{"formula": "Co-Ni-Al compound CoNi₃Al₃", "sg": "Imm2", "case": "(110) surface, 10.5 Å film", "xc": "BLYP", "N(E) within ~0.2 eV of EF [states/eV per atom]": 0.880, "degree of spin polarisation around EF [%]": -44.83, "maximum atom-resolved spin moment [μ_B]": 1.173}
{"formula": "Zr₃Ti₂N₅ (zirconium titanium nitride)", "sg": "I4/mmm", "xc": "HSE03", "N(E) within ~0.2 eV of EF [states/eV per atom]": 0.358}